Computed values

When WFePd6 [P4/mmm, no. 123] is calculated with HSEsol, the largest spin moment on one atom is 3.740 μB.
We ran MACE-MPA-0 (machine-learned potential) on neutral antisite Si on the Ge sublattice (Si_{Ge}) (site 3 of 3) in Ge3Si13 [Pmm2, no. 25] (32-atom simulation cell, Ge-rich chemical potentials) and found that its defect formation energy is -0.08 eV.
When the Cd4ZnS4Se (010) surface [Imm2, no. 44] (4.1 Å thick) is calculated with r2SCAN+D3(BJ), the electron affinity is 3.63 eV.
We ran WC on the La4PdZn (101) surface [P4/mcc, no. 124] (7.0 Å thick) and found that its work function is 2.22 eV.
We ran r²SCAN on the neutral H interstitial (H_{i}) in TiNbMo6 [Amm2, no. 38] (supercell size: 32 atoms, reference: pure elements) and found that its defect formation energy is 0.05 eV.
When Cu on the Pd site (Cu_{Pd}) in a sheet of PdSnSe4 (1 out of 6) is calculated with vdW-DF-C09 (remark: doubtful), the net spin moment of the cell is 0.005 μB and the largest spin moment on one atom is 0.001 μB.
When the TiMoAl4 (110) surface [Imma, no. 74] (8.2 Å thick) is calculated with PBEsol+DMFT, the largest lasting moment of a d shell in the paramagnet is 0.554 μB, the largest instantaneous moment of a d shell is 1.838 μB and the mass enhancement of the quasiparticles is 1.237.
When the (010) surface of SrYCuS3 [P21/m] (7.7 Å film) is calculated with HISS, the computed band gap is 3.21 eV.
When F on the O site (F_{O}) (site 1 of 2) in barium dioxide (BaO2) [Cmce, no. 64] (1 out of 16) is calculated with DD-RSH-CAM (remark: doubtful), the computed widest gap near the Fermi level is 3.687 eV.
When MnCo2Ga3 [P4/mmm, no. 123] is calculated with PBEsol+DMFT, the largest lasting moment of a d shell in the paramagnet is 2.365 μB and the largest instantaneous moment of a d shell is 2.849 μB.
When a neutral Bi vacancy (site 1 of 3) in Ba2YAg3Bi4 [P-4m2] (30-atom cell) is calculated with r²SCAN, the density of states within about 0.4 eV of the Fermi level is 0.418 states/eV per atom.
When neutral antisite Mg on the Ga sublattice (Mg_{Ga}) in Mg2Co3Ga [R-3m, no. 166] (cell size N_atoms = 24) is calculated with PBEsol, the density of states within about 0.4 eV of the Fermi level is 0.868 states/eV per atom, the spin polarisation near the Fermi level is -54.17 %, the net spin moment of the cell is 14.16 μB and the largest spin moment on one atom is 1.284 μB.